Computed values

transition-state theory on HSE06-D3(BJ)//r2SCAN+rVV10 predicts that the etch step (*N)2SiF2 + HF(g) + H2O(g) → (*N)SiF3 + *NH + H2O(g) (HF breaking the Si-N back bond, with H2O as the proton's relay; once the site has reacted with 1 HF) on amorphous Si3N4 with 4.3 NH2 and 4.3 NH per nm² (at the Si that starts bonded to F at 1.59, F at 1.61, N at 1.73 and N at 1.75 Å, whose 1.73 Å bond breaks, 1.16 nm² cell) (remark: r2SCAN+rVV10 missed its lab check on barriers; its edge-sharing tetrahedra may be unusually reactive; one patch of a glass that a learned potential made; one site of one small amorphous model; the surface is metastable, as it has a lower form) has a decadic logarithm of the barrier-crossing rate constant in s⁻¹ from the adsorbed state at 25 °C of -12.4, a decadic logarithm of the barrier-crossing rate constant in s⁻¹ from the adsorbed state at 250 °C of -2.2 and a decadic logarithm of the barrier-crossing rate constant in s⁻¹ from the adsorbed state at 600 °C of 3.1.

ωB97M-V//ωB97X-D3(BJ) predicts that gaseous Si(nPr)(OMe)2 (name: dimethoxo(propyl)silicon) (remark: not checked against measurements) has an ionization energy without geometry relaxation of 7.01 eV, an adiabatic IP of 5.63 eV, a vertical first electron affinity of 0.46 eV, an adiabatic electron affinity Eea of 1.30 eV and an anion VDE of 1.98 eV.

r2SCAN on r2SCAN+rVV10 geometries predicts that a surface Ru atom (bonded to H and 9 Ru; 1.2 Å below the adsorbate-free surface's top heavy atom) beside intact adsorbed HexSH on Ru(0001)-p(2×2)-O (θ = 1/4, hcp sites) (coverage = 0.99/nm2) has a net Bader charge of the ruthenium atom in the ground state of 0.01 e and an atoms-in-molecules (AIM) charge on Ru with the core vacancy present and its charge counted of -0.26 e.

PBE0-D3(BJ) predicts that the gas-phase reaction Ba(NMe2)2 → BaH(NMe2) + MeN=CH2 (remark: not checked against measurements; the saddle lies below the separated products) has a one-step enthalpy of the transition state relative to the reactants at 298 K of 115.1 kJ/mol and an entropy of activation at 298 K and 1 bar (one step) of 7 J/(mol K).

ωB97M-V/SMD//B3LYP-D4 gives the first transition state in the aqueous cleavage of the Si-O bond of Si(OH)2-O in the ring Si(OH)2O(SiH2O)3 (a cluster model of SiO2) by HF with H3O⁺ (3 further explicit waters, etchant at 1 mol/L, its parts already together, associative path; at this point: Si-F forms and 3 H transfers) a Si-O Wiberg bond order (bond to the leaving group) of 0.72, a partial charge on the central Si from IAO population analysis of 1.92 e, an IAO atomic charge on the departing O atom of -1.01 e and a Wiberg bond index of the forming Si–F bond of 0.24.

harmonic transition-state theory on RPBE//rev-vdW-DF2 gives the conversion of Al(N(CH₃)₂)Cl₂(ad) to Al(N(CH₃)₂)Cl(ad) + Cl(ad) on the mixed Al/Ir termination of IrAl(110) a decadic logarithm of the forward rate coefficient in s⁻¹ at 200 °C of 10.3, a decadic logarithm of the forward rate coefficient in s⁻¹ at 300 °C of 10.8, a decadic logarithm of the forward rate coefficient in s⁻¹ at 400 °C of 11.2, a log10 of the backward rate constant in site⁻¹ s⁻¹ at 300 °C and unit coverages of 9.6 and a log10 of the reaction probability per gas-surface collision at 300 °C of 0.0.

LDA predicts that the RP-type layered perovskite Ca₂HfO₄ ((001) film under 0% biaxial strain, Pbca, axes of the ideal Ruddlesden-Popper cell with a ≤ b) (remark: the same calculation in PBEsol on the r2SCAN+rVV10 structure missed its lab check) has an optical dielectric constant ε_opt (E ∥ a) of 4.10, a high-frequency dielectric constant along b of 4.10 and a clamped-ion dielectric constant in the c direction of 4.02.

LAK ΔSCF on r2SCAN geometries predicts that an O atom (of a hydroxyl; neighbours In at 2.06 Å (which has 5 O), In at 2.10 Å (6 O); H at 0.988 Å; 0.99 Å from the defect) at interstitial H (charge +1; as a hydroxyl; nearest metals In at 2.6 Å, In at 2.6 Å, Ga at 2.8 Å, Zn at 3.1 Å and In at 3.1 Å) in a-InGaZnO₄ at a low density of 5.53 g/cm³ (remark: a learned potential made the glass; includes a lasting rearrangement of the glass; without the cell's charged background, about 0.2 eV higher per unit of positive charge) has a XPS chemical shift ΔEb of the O 1s level relative to its mean in the defect-free film of 1.28 eV.

PBEsol + non-self-consistent spin-orbit coupling on rescaled r2SCAN geometries predicts that rhodium aluminide in #221 has a DOS_bulk(EF) of 0.234 states/(eV atom).

HSE06 on r2SCAN geometries predicts that an In atom (bonded to 6 O; 3.76 Å from the defect) at an O vacancy holding one H (charge -1; as H on metal; the missing O was bonded to 4 In; nearest metals In at 1.9 Å, In at 2.2 Å, In at 2.3 Å, In at 2.7 Å and Zn at 2.9 Å) in a-In-Zn-O (cation ratio In:Zn = 1:2) (remark: such values missed their lab check, which had only other elements; a learned potential made the glass; it may ionize in a larger cell; metals trap two of the electrons, and in HSE06 such forms are almost never as stable as charge +1) has a C_Q (e²qQ/h) of ¹¹⁵In of 351 MHz.

rev-vdW-DF2 gives interstitial O in the subsurface of Al-terminated Al₃Ti(110) (1.4 × 10¹⁴ O atoms/cm², most stable position down to a depth of 2.15 Å) a vertical offset of O above the highest atoms of the clean substrate of -2.76 angstrom, a r(O–nearest Al) of 1.89 angstrom, a r(O–nearest Ti) of 2.00 angstrom and a partial charge on O from Bader analysis of -1.66 e.

HSE06//r2SCAN+rVV10 gives the reaction HF(g) → HF(surface, split or whole) on amorphous Al₂O₃ with F (rearranged, 0.9 HF adsorbed per nm²) (1.11 nm² slab cell) (remark: not checked against measurements; a rebuilt layer, which a real surface needn't reach; one patch of a glass that a learned potential made) a mean differential reaction energy over the range from zero to this coverage of -1.55 eV.

r2SCAN-D4//ωB97X-D3(BJ) predicts that gaseous NBr3 (name: nitrogen tribromide) (remark: not checked against measurements) has an adiabatic IP of 8.93 eV, a vertical first electron affinity of 1.93 eV, an adiabatic electron affinity Eea of 2.82 eV and an anion VDE of 3.40 eV.

r2SCAN+rVV10 gives the reaction Cl* + H* → HCl(g) (recombinative desorption) at neighbouring atoms of two dimers in one row (Si-Cl and Sn-H) on otherwise clean Si(001)-2×1 (2.36 nm² cell) (remark: a state with two lone dangling bonds may have a lower, spin-polarized form) a zero-point correction to ΔE_rxn, to the separated products of -0.05 eV.

ωB97M-V//ωB97X-D3(BJ) predicts that the dissociation of rearranged FeOBr₂⁺ into FeOBr⁺ and Br in the gas phase (remark: not checked against measurements) has a dissociation energy at 0 K of 2.44 eV.

r2SCAN+rVV10//rev-vdW-DF2 gives SiBr2Cl adsorbed on Si-terminated Mo5Si3(110) (remark: the same calculation in rev-vdW-DF2 missed its lab check) an energy of formation from HCl(g), SiH₄(g), HBr(g) and H₂(g) of -3.66 eV.

optB88-vdW//rev-vdW-DF2 gives hafnium monosilicide (111) in #62 (outer planes as cut: Hf/Si/Si/Hf at depths of 0.0/0.7/1.0/1.7 Å, axes: 6.9 × 3.8 × 5.2 Å) (remark: not checked against measurements) an E_vac − EF of 3.74 eV.

LAK on r2SCAN geometries gives an O atom (bonded to 2 In and 2 Zn; 3.55 Å from the defect) at an O vacancy holding one H (charge +1; as H on metal; the missing O was bonded to 3 In and 1 Ga; nearest metals Ga at 1.8 Å, In at 2.4 Å, In at 2.5 Å, In at 2.5 Å and Ga at 3.6 Å) in amorphous indium gallium zinc oxide with an atomic ratio of In:Ga:Zn = 2:1:2 (remark: such values missed their lab check; a learned potential made the glass) a ¹⁷O C_Q of 1.89 MHz.

HSE06 gives N_O–N_O in monoclinic hafnium dioxide (charge +2, spin 1, on the O site with 3 Hf at a mean 2.08 Å and the O site with 3 Hf at a mean 2.08 Å, about C1 symmetry, nucleus: Hf with 6 O at 2.06 to 2.22 Å and 1 N at 2.26 Å, 2.26 Å from the atom with the most spin) a spin-up minus spin-down electron count in the atom's Voronoi cell of 0.033 electrons, a s-orbital spin population in the atom's PAW sphere of 0.002 electrons, a p-orbital spin population in the atom's PAW sphere of 0.004 electrons and a d-orbital spin population in the atom's PAW sphere of 0.022 electrons.

HSE06 on r2SCAN+rVV10 geometries gives Mg-Sn co-doped h-BN-like AlN (4.17% Mg, 4.17% Sn of cation sites), constrained to be planar (zero stress, one Al₄₄Mg₂Sn₂N₄₈ special quasirandom structure (SQS)) (remark: not checked against measurements) a valence band edge relative to the wurtzite VBM, with levels aligned at the anions of 1.04 eV and a LUMO level relative to the wurtzite phase's LUMO, aligned at the anions of 0.37 eV.

r2SCAN gives an O atom (bonded to 1 In, 2 Ga and 1 Zn; to 1 In and 2 Ga without the defect; 3.91 Å from the defect) at interstitial H (charge +1; as a hydroxyl; nearest metals Zn at 2.5 Å, Zn at 2.7 Å, Zn at 2.8 Å, In at 2.9 Å and Ga at 3.6 Å) in amorphous indium gallium zinc oxide with an atomic ratio of In:Ga:Zn = 4:2:3 (remark: not checked against measurements; a learned potential made the glass; without the cell's charged background, about 0.2 eV higher per unit of positive charge; with the core hole its sign may differ) an initial-state O 1s core-level shift (CLS) from the mean O binding energy in the defect-free film of 0.19 eV and an initial-state oxygen 1s core-electron binding energy minus that of the same atom without the defect of 0.01 eV.

PBEsol on r2SCAN geometries predicts that yttrium on a gallium site at an I1-type (0001) stacking fault in gallium mononitride in #186 (defect charge of 0) (remark: not checked against measurements) has an E_seg at the site nearest the fault plane, negative for binding of 0.009 eV and a segregation energy at the lowest-energy site near the fault (negative = bound) of 0.004 eV.

r2SCAN with HSE06 band edges gives a Siᵢ center in zinc monoselenide (at the chemical-potential limit giving the lowest formation energy, Δμ(Si) = 0 eV (elemental reference)) (remark: a lower state may be missing; the defect may not keep this charge in a larger cell; not checked against measurements) a formation energy at the VBM for charge state -2 of 9.27 eV.

HSE06 gives an O vacancy near the interface of HfO2/SiO2 on Si(110) (1.6 Å into the amorphous SiO2 from interface 2, the first interface of SiO2 with HfO2, at a site bonded to 2 Si) (remark: one site in one model; this method missed its lab check) an isotropic hyperfine coupling constant A_iso of the 29Si nucleus with the most spin density, charge state +1 of -1148.8 MHz.